AcBrCl2 (space group Cmcm, orthorhombic) by r²SCAN+rVV10 => ΔEf -2.8 eV/atom
Nb3TeBr7 (space group P3m1) by an independent-particle absorption spectrum (r²SCAN+rVV10, shifted to G0W0's gap) => theoretical absorption onset relative to the band gap 0.00 eV
LiHCl2 (space group Pmn21) by r²SCAN => theoretical Eg 6.9 eV
yttrium osmium germanide (Y3Os2Ge3) (space group Cmcm, orthorhombic) by PBE => net magnetic moment μ 0.0 μB per atom
intermetallic BaCd2PbBi (space group Cmcm, orthorhombic) by r²SCAN => ΔEf -0.4 eV/atom
yavapaiite-type BaHfP2O8 by r²SCAN => high-frequency dielectric constant 2.83, min. optical phonon freq. (Γ point) 46 1/cm, highest Γ-point phonon frequency including LO–TO splitting 1197 1/cm
CH2N2 (space group Fdd2, orthorhombic) by r²SCAN => average volume per atom 6 Å³/atom
Mg4As2N (space group I4/mmm, tetragonal) by r²SCAN => theoretical Eg 0.0 eV
K2TiB2O6 (space group R-3m, rhombohedral) by G0W0@r²SCAN, before the exciton => theoretical G₀W₀ quasiparticle gap (excitonic effects neglected) 4.42 eV
BiSeI (space group Cmc2_1, orthorhombic) by r²SCAN+rVV10 => net magnetic moment μ 0.0 μB per atom
BaMgAl2Si (space group I4mm) by PBEsol => average volume per atom 23 Å³/atom
intermetallic Ca4Pt3 (space group P4/mmm, tetragonal), wavelength: 633, thickness: 10 by PBEsol, from the optical spectrum => conduction-electron plasma energy 2.73 eV
barium hafnium tin oxide (Ba2HfSnO6) (space group P4/mmm, tetragonal) by HSE06 => ΔEf -2.9 eV/atom
Th2GeWN6 (space group R3, rhombohedral) by r²SCAN => theoretical density 10.90 g/cc, atomization energy per atom 6.31 eV/atom
KLi2Sb (space group Pmmn) by r²SCAN+rVV10 => theoretical density 2.68 g/cc, decomposition energy ΔEd (compound minus competing phases) -17 meV atom⁻¹, atomization energy per atom 2.43 eV/atom
MgI3(SCN) (space group Pmn21) by r²SCAN+rVV10 => theoretical density 3.63 g/cc, decomposition energy ΔEd (compound minus competing phases) 202 meV atom⁻¹, atomization energy per atom 3.44 eV/atom